We ran HSE06-D3(BJ)//r2SCAN+rVV10 on the etch step (*Si)SiCl3 + HCl(g) → *SiH + SiCl4(g) (HCl breaking the last Si-Si back bond; once the site has reacted with 2 Cl2) on Si(100)-(2×1) passivated with one Cl per dimer atom (two per dimer) (surface unit cell of 1.18 nm²) (remark: not checked against measurements; includes the strain of a crowded layer) and found that its adsorption energy before reaction (negative if bound) is -0.22 eV and its reaction energy (from the separated reactants to the separated products) is -2.68 eV. When the etch step (*O)2SiF2 + PF5(g) → (*O)SiF3 + *OPF4 (PF5 breaking the Si-O back bond; once the site has reacted with 1 HF) on SiO2(101) surface in the α-cristobalite phase with a silanol number of 4.9 OH/nm² (single silanols) (1.63 nm² supercell) is calculated with r2SCAN+rVV10 (remark: not checked against measurements), the adsorption energy before reaction (negative if bound) is -0.34 eV, the reaction energy (from the separated reactants to the product) is 0.25 eV and the reaction energy (from the separated reactants to the product, at the best site found) is 0.09 eV. We ran rev-vdW-DF2//r2SCAN+rVV10 on the reaction SiH2Cl2(g) → SiH2Cl* + Cl* (dissociative adsorption) at two bonded surface atoms (bare Ge and bare Ge) on H-covered Si(110) surface, apart from the reacting sites (surface cell area 1.25 nm²) (remark: not checked against measurements) and found that its adsorption energy before reaction (negative if bound) is -0.35 eV and its reaction energy (from the separated reactants to the product) is -1.38 eV.